Calculated properties

Compound	Symmetry	Case	Functional	Remark	Result	experiment
RuCdPb2O6	C2/m, monoclinic	-	DFT (r2SCAN)	-	net magnetic moment μ 0.20 μ_B/atom	-
Cu4Ce3Si4	Immm, orthorhombic	-	DFT (r2SCAN)	-	atomic volume 18.5 Å³/atom	-
MoFeSi	Pnma	(210) surface	DFT (r2SCAN)	-	surface energy per unit area 2.10 J/m^2	-
W4Ba11O23	P1, triclinic	-	hybrid DFT (HSE06)	-	theoretical direct gap E_g^dir 4.66 eV; theoretical E_g^SOC 4.62 eV; calculated density 6.64 g/cc; energy above the convex hull of competing phases -6 meV/atom	-
Sb16Se21S3	P-1, triclinic	Li_Sb center	r2SCAN+rVV10, against HSE06's band edges	-	acceptor ionisation energy (E_A − E_V) 0.37 eV; deepest defect energy level (above the VBM or below the CBM, whichever is closer) 0.37 eV	-
BaC2O2N2	R-3c, rhombohedral	gap: HSE06, wavelength: 589, thickness: 500	r2SCAN+rVV10 with independent particles and HSE06's gap	-	spread of the absorption onset energy E_onset between polarisations 0.00 eV; abs. coeff. (589 nm) 0.00 per μm; theoretical maximum solar cell efficiency for a film 500 nm thick 0.0 %; ion-clamped dielectric constant within the independent-particle approximation (IPA) 3.21; Abbe value 37.0	-
Zr5ScN6	C2/m, monoclinic	dilute-limit Cu incorporation	DFT (r2SCAN)	-	ΔH_sol(Cu) 1.17 eV; enthalpy of solution of Cu at saturation 1.17 eV; misfit volume of Cu -1.4 Å^3; enthalpy of solution at saturation relative to that from the pure element 0.00 eV	-
Zn3N2	Ia-3	interstitial Co	DFT (r2SCAN)	-	relaxation volume Ω_rel of an interstitial cobalt atom 14.6 Å^3; difference in total cell magnetic moment (with minus without one interstitial Co atom) 1.81 Bohr magnetons	-
La4Sb2Te (001) surface	I-42d, tetragonal	-	RPBE	-	E_ad of H using RPBE -0.65 eV	-
tetragonal VLaO4	I41/amd, tetragonal	-	hybrid DFT (HSE06)	-	net magnetic moment μ 0.00 μ_B/atom	-
Sn3BaO7	P-62c, hexagonal	-	hybrid DFT (HSE06)	-	theoretical energy gap 2.75 eV	-
In3Rh4Sc	Im-3m, cubic	neutral V_In center	DFT (r2SCAN)	-	vacancy-induced change in total magnetic moment 0.00 Bohr magnetons	-
HfSnO4	Cmmm	-	DFT (r2SCAN)	no self-trapped carrier was found	self-trapping energy E_ST for electrons 0.00 eV; self-trapping energy E_ST of an electron polaron on a metal or metalloid atom 0.00 eV	-
orthorhombic perovskite InPrO3	-	neutral V_O center, O-rich	DFT (r2SCAN)	-	ΔE_f 5.01 eV	-
BaAs2P	C2/m, monoclinic	-	DFT (r2SCAN)	-	ΔH_f -0.76 eV/atom	-
scheelite-type VYO4	-	Br_i center	DFT (r2SCAN)	with the framework broken	binding energy for single-Br insertion -5.74 eV	-
SbTe	P-3m1, trigonal	-	rev-vdW-DF2	-	net magnetic moment μ 0.00 μ_B/atom	-
In7Ag5Na (011) surface	Imm2, orthorhombic	-	RPA, on RPBE's structures	relaxed again to a volume 10% larger than its try's	RPA adsorption energy of CO 0.00 eV	-
Al3Mn (112) surface	I4/mmm, tetragonal	-	DFT (r2SCAN)	-	ΔE_Cl* (r2SCAN) -1.02 eV	-
Fe2(C2H10N2)(SO4)2F2·2H2O	P-1	-	r2SCAN+rVV10	-	atomic volume 8.7 Å³/atom	-
PbSr2O4 (111) surface	Pbam, orthorhombic	-	DFT (r2SCAN)	-	IP 4.63 eV	-
Sr2LaSbO6	P21/c	-	DFT (r2SCAN)	-	calculated density 5.85 g/cc; energy above the convex hull of competing phases -5 meV/atom; E_coh 5.56 eV/atom	Sr2LaSbO6 (cubic, Fm-3m): density = 5.91 g/cm³
Ga18MgCa17Se18S27	P3m1, trigonal	-	hybrid DFT (HSE06)	-	theoretical energy gap 1.91 eV	-
Sr4OF6	P42/nmc, tetragonal	-	TASK	-	theoretical offset of the lowest direct gap above the band gap from the TASK meta-GGA 0.00 eV	-